## Ba2CdAs2 (Pmmn)
DFT-r2SCAN results
formation energy per atom: -1.1 eV/atom

## Cu2NiFeS4 (#111)
DFT-r2SCAN results
formation energy per atom: -0.4 eV/atom

## Lu6Y6Ni2CuGa3Ge6 (#6)
DFT-r2SCAN results
formation energy per atom: -0.8 eV/atom

## AlTaMoO6 (#14)
r²SCAN+rVV10 results
formation energy per atom: -2.8 eV/atom